Simulation summary

* NbMo2Se4Te2, two-dimensional crystal: WC density of states within about 0.4 eV of the Fermi energy 0.497 states/eV per atom
* Pd6Zn2B(111) surface [Fm-3m], 13.7 Å film: DFT (PBEsol) density of states within about 0.2 eV of the Fermi energy 0.301 states/eV per atom